Calculated properties

LAK on r²SCAN geometries gives a hydroxyl's H at interstitial H (charge +1) in In-Ga-O in the amorphous phase (In:Ga at. ratio 1:5) (remark: such values missed their lab check, which had only other elements; a learned potential made the glass; some sites include a lasting rearrangement of the glass) an absolute ²H quadrupole coupling constant C_Q, averaged over the 9 sites where the attached O is coordinated by 1 In and 1 Ga of 0.205 MHz and an absolute ²H quadrupole coupling constant C_Q, averaged over the 4 sites where the attached O is coordinated by 1 In and 2 Ga of 0.211 MHz.
r²SCAN predicts that an H on metal at an O vacancy holding two H (charge 0) in amorphous In-Ga-Zn oxide (In:Ga:Zn = 5:1:6) (remark: such values missed their lab check, which had only other elements; a learned potential made the glass; some sites include a lasting rearrangement of the glass) has a site-averaged ²H NMR quadrupolar coupling magnitude C_Q (12 sites) of 0.058 MHz, a min abs(C_Q) for ²H over 12 sites of 0.037 MHz, a ²H quadrupole coupling e²qQ/h (C_Q), largest magnitude among 12 sites of 0.084 MHz and a 1σ width of the distribution of ²H quadrupolar coupling (C_Q) magnitudes over 12 sites of 0.017 MHz.
r²SCAN gives an H on metal at an O vacancy holding one H (charge +1) in a-In–Ga–Zn–O with cation ratio In:Ga:Zn = 3:2:1 (remark: such values missed their lab check, which had only other elements; a learned potential made the glass; some sites include a lasting rearrangement of the glass) a mean ²H abs(C_Q), 6 sites bonded to 1 In and 1 Ga of 0.062 MHz.
HSE06 on r²SCAN geometries gives an H on metal at an O vacancy holding one H (charge +1) in amorphous In-Ga oxide (In:Ga = 3:1) (remark: such values missed their lab check, which had only other elements; a learned potential made the glass; some sites aren't minima in HSE06; some sites include a lasting rearrangement of the glass) a site-averaged ²H NMR quadrupolar coupling magnitude C_Q (24 sites) of 0.048 MHz, a min abs(C_Q) for ²H over 24 sites of 0.024 MHz, a ²H quadrupole coupling e²qQ/h (C_Q), largest magnitude among 24 sites of 0.083 MHz, a 1σ width of the distribution of ²H quadrupolar coupling (C_Q) magnitudes over 24 sites of 0.018 MHz, a size of the quadrupole coupling C_Q of ²H, mean over the 9 sites where it's bonded to 2 In of 0.042 MHz and a size of the quadrupole coupling C_Q of ²H, mean over the 5 sites where it's bonded to 3 In of 0.030 MHz.
HSE06 on r²SCAN geometries predicts that an H on metal at interstitial H (charge -1) in amorphous Ga2O3 (remark: such values missed their lab check, which had only other elements; a learned potential made the glass; some sites aren't minima in HSE06; some sites include a lasting rearrangement of the glass; most sites probably have a lower form) has a site-averaged ²H NMR quadrupolar coupling magnitude C_Q (33 sites) of 0.077 MHz, a min abs(C_Q) for ²H over 33 sites of 0.043 MHz, a ²H quadrupole coupling e²qQ/h (C_Q), largest magnitude among 33 sites of 0.109 MHz, a 1σ width of the distribution of ²H quadrupolar coupling (C_Q) magnitudes over 33 sites of 0.016 MHz, a size of the quadrupole coupling C_Q of ²H, mean over the 17 sites where it's bonded to 1 Ga of 0.081 MHz and a size of the quadrupole coupling C_Q of ²H, mean over the 16 sites where it's bonded to 2 Ga of 0.074 MHz.
r²SCAN gives a hydroxyl's H at interstitial H (charge -1; with two electrons trapped on metals) in In-Zn-O in the amorphous phase (In:Zn at. ratio 2:1) (remark: such values missed their lab check, which had only other elements; a learned potential made the glass; most sites may ionize in a larger cell; some sites aren't minima in HSE06; most sites include a lasting rearrangement of the glass; most sites are probably less stable than at charge +1) a ²H quadrupole coupling constant magnitude C_Q averaged over the 6 sites where the parent O is coordinated by 3 In of 0.232 MHz, an absolute ²H quadrupole coupling constant C_Q, averaged over the 3 sites where the attached O is coordinated by 1 In and 1 Zn of 0.222 MHz and an absolute ²H quadrupole coupling constant C_Q, averaged over the 9 sites where the attached O is coordinated by 1 In and 2 Zn of 0.260 MHz.
LAK on r²SCAN geometries gives an H on metal at an O vacancy holding two H (charge 0) in amorphous InGaZnO4 of low density (4.75 g/cm³) (remark: such values missed their lab check, which had only other elements; a learned potential made the glass; some sites include a lasting rearrangement of the glass) a site-averaged ²H NMR quadrupolar coupling magnitude C_Q (20 sites) of 0.064 MHz, a min abs(C_Q) for ²H over 20 sites of 0.031 MHz, a ²H quadrupole coupling e²qQ/h (C_Q), largest magnitude among 20 sites of 0.099 MHz, a 1σ width of the distribution of ²H quadrupolar coupling (C_Q) magnitudes over 20 sites of 0.019 MHz, a mean ²H abs(C_Q), 5 sites bonded to 1 Ga and 1 Zn of 0.077 MHz and a size of the quadrupole coupling C_Q of ²H, mean over the 3 sites where it's bonded to 2 In of 0.054 MHz.
LAK on r²SCAN geometries gives a hydroxyl's H at interstitial H (charge +1) in Ga-Zn-O in the amorphous phase (Ga:Zn at. ratio 5:1) (remark: such values missed their lab check, which had only other elements; a learned potential made the glass; some sites include a lasting rearrangement of the glass) an absolute ²H quadrupole coupling constant C_Q, averaged over the 4 sites where the attached O is coordinated by 1 Ga and 1 Zn of 0.227 MHz.
r²SCAN predicts that an H on metal at interstitial H (charge -1) in a-In–Ga–Zn–O with cation ratio In:Ga:Zn = 1:3:2 (remark: such values missed their lab check, which had only other elements; a learned potential made the glass; some sites aren't minima in HSE06; some sites include a lasting rearrangement of the glass; most sites probably have a lower form) has a mean ²H abs(C_Q), 9 sites bonded to 1 In and 1 Zn of 0.050 MHz and a size of the quadrupole coupling C_Q of ²H, mean over the 4 sites where it's bonded to 2 Zn of 0.067 MHz.
r²SCAN predicts that an H on metal at an O vacancy holding one H (charge +1) in amorphous In-Ga-Zn oxide (In:Ga:Zn = 2:1:2) (remark: such values missed their lab check, which had only other elements; a learned potential made the glass; some sites include a lasting rearrangement of the glass) has a site-averaged ²H NMR quadrupolar coupling magnitude C_Q (21 sites) of 0.061 MHz, a min abs(C_Q) for ²H over 21 sites of 0.033 MHz, a ²H quadrupole coupling e²qQ/h (C_Q), largest magnitude among 21 sites of 0.088 MHz, a 1σ width of the distribution of ²H quadrupolar coupling (C_Q) magnitudes over 21 sites of 0.017 MHz, a mean ²H abs(C_Q), 4 sites bonded to 1 Ga and 1 Zn of 0.074 MHz and a mean ²H abs(C_Q), 3 sites bonded to 1 In and 1 Zn of 0.062 MHz.